Calculated properties

formula & space group & system & functional & remark & result \\
\hline
Na4CdU3N8 & R-3m & Li atom occupying a Cd lattice site (LiCd), in equilibrium with the host's decomposition products & r2SCAN with HSE06 band edges & - & defect formation energy at the valence band maximum (q = 0) 0.98 eV; defect formation energy at the valence band maximum (q = -1) 1.02 eV \\
Ag7TaS6 & Pc & Sr atom occupying an Ag lattice site (SrAg), 2a site at (0.83, 0.34, 0.57) & HSE06 hybrid DFT & - & (+/0) thermodynamic transition level above the valence band edge 1.67 eV; (+/0) thermodynamic transition level below the conduction band edge 0.02 eV \\
bixbyite In2O3 & - & complex formed by a Si atom occupying an In lattice site and a Zn atom occupying an In lattice site (SiIn–ZnIn) & PBE0 & - & pair binding energy ((Si_In–Zn_In)^+ from Si_In^+ + Zn_In^0, energy cost of separating the pair) 0.76 eV; pair binding energy ((Si_In–Zn_In)^0 from Si_In^+ + Zn_In^-, energy cost of separating the pair) 0.61 eV \\
Ge3SeS2 & P21/m & As atom occupying a Ge lattice site (AsGe), 2e position (0.34, 0.25, 0.83), grown under conditions most conducive to this defect & r2SCAN+rVV10 with HSE06 band edges & further charges may be stable & E_form (E_F at midgap) 0.91 eV \\